Computed values

According to PET-OMat-S (machine-learned potential), VTiTaN3 (P3, No. 143) has a cell volume per atom of 10 Å³/atom.
According to r²SCAN, AlGaCaSe2S2 (P21, No. 4) (+1.6% (010) biaxial strain) has a cell volume per atom of 25 Å³/atom.